Compound, Space group, System, Theory, Remark, Distance between the Ru-Ru neighbours that the load stretches most (at 10.5% shear strain) [Å], Distance between the Ru-Ru neighbours that the load stretches most (at 14% shear strain) [Å], Distance between the Ru-Ru neighbours that the load stretches most (at 15.9% shear strain) [Å], Distance between the Ru-Ru neighbours that the load stretches most (at 17.5% shear strain) [Å], Distance between the Ru-Ru neighbours that the load stretches most (at 18.4% shear strain) [Å], Distance between the Ru-Ru neighbours that the load stretches most (at 19.2% shear strain) [Å]
Ru (ruthenium), "P63/mmc, hexagonal", "in shear on (0001) along [2-1-10], other stresses relaxed", r²SCAN, past the first instability in r2SCAN, 2.785, 2.847, 2.883, 2.915, 2.933, 2.952